| Formula | Space group | System | Method | Result |
|---|---|---|---|---|
| antimony trisulfide | Pnma | 2D sheet, 2 layers | LDA | ionization energy 5.6 eV |
| Li2RuSb2 (010) surface | Cmcm | 14.0 Å film | PBEsol | work function Φ 3.9 eV |
| beta-Sn | I41/amd | Al substituting for Sn, 12.5% Al | PBE | a 5.860 Å; unit-cell edge length c 3.164 Å; ⟨dNN⟩ (dopant site, 6-fold coordination) 2.966 Å; relative change in mean atomic volume -4.333 % |
| Ni3Sn4 (110) surface | C2/m | 3.9 Å film | optB88-vdW | work function Φ 4.3 eV |